Calculated properties

DFT-HSE06 gives rubidium nickel chloride (space group Pm-3m) a calculated VBM–CBM gap of 3.49 eV.

Experiment gives GeSe2 (amorphous) an optical gap of 2.2 eV (optical absorption). DD-r²SCANH with spin-orbit coupling predicts that germanium diselenide (space group Fdd2) has a calculated VBM–CBM gap of 2.94 eV.

DFT-r2SCAN gives Ba4N2Te (space group P2/m) a calculated VBM–CBM gap of 0.60 eV.

r²SCAN+rVV10 gives Mg3Tl2Te4 (space group P4_2/nnm) a calculated VBM–CBM gap of 1.54 eV.

DFT-HSE06 gives NaPrPtSn (space group F-43m) (remark: 4f levels left out) a calculated VBM–CBM gap of 0.73 eV.

As measured, LiBaF3 (Pm-3m) has a band gap of 9.8 eV. DD-r²SCANH with spin-orbit coupling gives inverse perovskite lithium barium fluoride a calculated VBM–CBM gap of 11.47 eV.

DD-r²SCANH gives BeSiO3 (space group C222_1) a calculated VBM–CBM gap of 10.18 eV.

DFT-HSE06 gives sodium tetrathiotantalate (space group I-43m) a calculated VBM–CBM gap of 3.14 eV.